Simulation summary

Task: estimate the PBEsol result for RuCo3Al4 [P4/mmm].
Answer: volume 12 Å³/atom

Task: estimate the PBE result for the (11-20) face of Si2CGe [R3m] (3.5 Å film).
Answer: surface energy 0.4 J/m2

Task: estimate the PBE result for YSc2In2N5 [Imm2] (remark: doubtful: it includes the strain energy of another functional's geometry).
Answer: formation energy -1.1 eV/atom

Task: estimate the PET-OMat-S+D3(BJ) (machine-learned potential) result for Na3AsS4 [P-421c].
Answer: volume 21 Å³/atom

Task: estimate the RPBE result for the (10-10) face of Li5Mg [P-62m] (13.7 Å film).
Answer: work function 2.3 eV

Q: What does PBEsol give for PtPdNi2SiGe3 [Pm]?
A: The volume is 14 Å³/atom.

Task: estimate the LDA result for Ti3Nb3Al2C4 [P-3m1].
Answer: density of states within about 0.4 eV of the Fermi level 0.323 states/eV per atom

Task: estimate the PBE result for the (010) face of Na2CoSnO4 [C2/m] (4.7 Å film).
Answer: surface energy 0.9 J/m2

Q: What does PBEsol give for the (100) face of In2Ga3Sb5 [Imm2] (8.9 Å film)?
A: The surface energy is 0.5 J/m2.

Q: What does PBEsol give for an atomically thin sheet of WMo2S6 [Cm] (1 layer)?
A: The ionization potential is 5.9 eV.

Q: What does PBE give for the (001) face of NbV2Si6 [C222] (6.5 Å film)?
A: The work function is 4.2 eV.

Q: What does LDA give for the V_S^{0} defect in Mg4SSe3 [R3m] (32-atom cell, from the pure elements)?
A: The formation energy is 4.5 eV.

Task: estimate the LDA result for an atomically thin sheet of In4TeSeS2 [Pm] (1 layer) (remark: doubtful).
Answer: ionization potential 6.0 eV

Q: What does PBE give for the v_O^{0} defect in scheelite-type lutetium orthovanadate (24-atom cell, from the pure elements)?
A: The formation energy is 5.0 eV.

Task: estimate the PBEsol result for the V_As^{0} defect in CaAuAs [P63/mmc] (24-atom cell) (remark: doubtful: the moment doesn't fit the electron count, so bands are partly filled on this k-mesh).
Answer: net spin moment of the cell 0.555 μB and largest spin moment on one atom 0.021 μB

Q: What does PET-MAD-S 1.6 (machine-learned potential) give for PdPt3Ge2Si2 [Pm]?
A: The shear modulus (Hill average) is 57.83 GPa, the Young's modulus (Hill average) is 154.0 GPa, the highest zone-centre vibration of the computed cell is 360.2 cm⁻¹ and the energy of mixing from Pt2GeSi and Pd2GeSi in the Pmc21 structure is -5.489 meV/atom.

Task: estimate the r²SCAN result for the (100) surface of La2Sb [I4/mmm] (4.7 Å film).
Answer: density of states within about 0.2 eV of the Fermi level 1.710 states/eV per atom

Task: estimate the r²SCAN result for the (010) surface of Ca3Au [Pnma] (9.7 Å film).
Answer: theoretical band gap 0.0 eV

Q: What does PW91 give for hafnium monosilicide [P63/mmc]?
A: The formation energy is -0.5 eV/atom.
In experiments on HfSi (Pnma), the formation enthalpy is -142 kJ/mol (298 K).

Q: What does r²SCAN give for the (100) face of SiSn [Imm2] (6.3 Å film, hydrogen-capped)?
A: The surface energy relative to the bulk and H2 molecules is 0.222 J/m².

Q: What does rigid-ion Morse (force field) give for TiSn3O8 [R-3]?
A: The volume is 11 Å³/atom.

Q: What does PBE give for HgCdTe2 [P-4m2]?
A: The volume is 36 Å³/atom.

Q: What does r²SCAN give for the (110) face of γ-CuTi-type ZrAg (4.9 Å film)?
A: The surface energy is 1.5 J/m2.

Q: What does PBEsol give for Fe2CoNi [P4/mmm] (remark: doubtful: the cell's symmetry or starting geometry may have kept it from a lower structure)?
A: The mean distance to the nearest neighbour is 2.427 Å and the shortest distance between two atoms is 2.425 Å.